compound; case; method; remark; result
p(2×1)-O/Mo(110) (0.5 ML, threefold hollow); "surface Mo atom (bonded to 2 O and 10 Mo, and to N of the adsorbate; 1.0 Å below the adsorbate-free surface's top heavy atom) beside intact adsorbed ZrCp(NMe2)3, surface concentration Γ = 0.89 nm⁻²"; RPBE ΔSCF on r2SCAN+rVV10 geometries; "its lab check passed, but had no case like this; at best metastable, as a reacted form is lower"; "binding energy E_b of the molybdenum 3d5/2 level with respect to the Fermi energy after calibration to one experimental line 228.27 eV; Mo 3d5/2 BE shift from the substrate signal 0.38 eV"
amorphous SiO₂ surface at a coverage of 4.1 OH per nm²; "Mo atom (in a molecule with no bond to the surface; bonded to 12 C) of intact adsorbed Mo(C6H6)2, surface concentration Γ = 0.69 nm⁻²"; HSE06 ΔSCF on r2SCAN+rVV10 geometries; "its lab check passed, but had no case like this; one small patch, and a learned potential made the glass; the surface is metastable, as it has a lower form; its calibration, in a metal, may not carry over; less sure for a transition metal in a compound"; binding energy E_b of the molybdenum 3d5/2 level with respect to the vacuum level of the surface without adsorbates (calibrated to one measured line) 232.72 eV
(2×2)-O_hcp/Ru(0001) at θ_O = 0.25; "Mo atom (in Cl3MoO; bonded to O and 3 Cl, and to O and Ru of the surface) of reacted MoOCl4 (split into Cl3MoO (on O and Ru) and Cl (on Ru)), surface concentration Γ = 0.99 nm⁻²"; RPBE ΔSCF on r2SCAN+rVV10 geometries; "its lab check passed, but had no case like this; its calibration, in a metal, may not carry over; other products may be lower; less sure for a transition metal in a compound"; binding energy E_b of the molybdenum 3d5/2 level with respect to the Fermi energy after calibration to one experimental line 229.21 eV
amorphous InGaZnO₄ surface at a coverage of 6.9 OH per nm²; "Mo atom (in ClMoO2; bonded to 2 O and Cl, and to 2 O of the surface) of the adsorbed product of the step O-H* + MoO2Cl2 → O-MoO2Cl* + HCl, surface concentration Γ = 0.86 nm⁻²"; r2SCAN ΔSCF on r2SCAN+rVV10 geometries; "its lab check passed, but had no case like this; one small patch, and a learned potential made the glass; the surface is metastable, as it has a lower form; its calibration, in a metal, may not carry over; the product may have lower forms; less sure, as electrons probably drifted into a level that the hole pulls down; functionals disagree widely; less sure for a transition metal in a compound"; binding energy E_b of the molybdenum 3d5/2 level with respect to the vacuum level of the surface without adsorbates (calibrated to one measured line) 237.40 eV
amorphous HfO₂ surface at a coverage of 6.7 OH per nm²; "Mo atom (in Cl4MoO; bonded to O and 4 Cl, and to O of the surface) of reacted MoOCl4 (split into Cl3MoO (on O) and Cl (on Hf)), surface concentration Γ = 0.84 nm⁻²"; r2SCAN ΔSCF on r2SCAN+rVV10 geometries; "its lab check passed, but had no case like this; one small patch, and a learned potential made the glass; its calibration, in a metal, may not carry over; other products may be lower; less sure, as electrons probably drifted into a level that the hole pulls down; functionals disagree widely; less sure for a transition metal in a compound"; binding energy E_b of the molybdenum 3d5/2 level with respect to the vacuum level of the surface without adsorbates (calibrated to one measured line) 237.31 eV
unpassivated silicon (100) in the p(2×2) tilted-dimer structure; "Mo atom (in ClMoO2; bonded to 2 O and Cl, and to Si of the surface) of the adsorbed product of the step MoO2Cl2 → MoO2Cl* + Cl*, surface concentration Γ = 0.85 nm⁻²"; PBEsol ΔSCF on r2SCAN+rVV10 geometries; "its lab check passed, but had no case like this; its calibration, in a metal, may not carry over; the product may have lower forms; less sure, as electrons probably drifted into a level that the hole pulls down; about the mean of a spin-split line; less sure for a transition metal in a compound"; binding energy E_b of the molybdenum 3d5/2 level with respect to the vacuum level of the surface without adsorbates (calibrated to one measured line) 234.35 eV
bare W(110) slab; "Mo atom (in ClMo; bonded to Cl, and to 4 W of the surface) of the adsorbed product of the step MoCl3* → MoCl2* + Cl* (earlier: MoCl5 dissociates at its bond to Cl, then the fragment gives Cl to the face), surface concentration Γ = 0.88 nm⁻²"; r2SCAN ΔSCF on r2SCAN+rVV10 geometries; "its lab check passed, but had no case like this; one Cl had left the Mo atom beforehand, which the equation doesn't show; its calibration, in a metal, may not carry over; the product may have lower forms; less sure for a transition metal in a compound"; binding energy E_b of the molybdenum 3d5/2 level with respect to the Fermi energy after calibration to one experimental line 227.21 eV
β-Si₃N₄(0001) termination carrying 6.0 NH₂ + 6.0 NH per nm²; "Mo atom (in C5MoO5; bonded to 5 C, and to N of the surface) of the adsorbed product of the step Mo(CO)6 → Mo(CO)5* + CO, surface concentration Γ = 0.67 nm⁻²"; PBEsol ΔSCF on r2SCAN+rVV10 geometries; "its lab check passed, but had no case like this; its calibration, in a metal, may not carry over; the product may have lower forms; less sure for a transition metal in a compound"; binding energy E_b of the molybdenum 3d5/2 level with respect to the vacuum level of the surface without adsorbates (calibrated to one measured line) 232.31 eV
monoclinic-phase HfO₂(010) capacitor with Mo(110) electrodes and 5.6 excess O atoms per nm²; "Mo atom (bonded to 13 Mo at 2.55 to 3.23 Å; 2.2 Å into the electrode from the electrode's outer plane) in a stack"; r2SCAN ΔSCF; "atoms' shifts narrowly missed their lab check; one small model of the interface"; "binding energy of the molybdenum 3d5/2 core level from the Fermi energy, calibrated using one experimental line 228.08 eV; E_B(Mo 3d) − mean E_B(Mo 3d, electrode interior) -0.06 eV"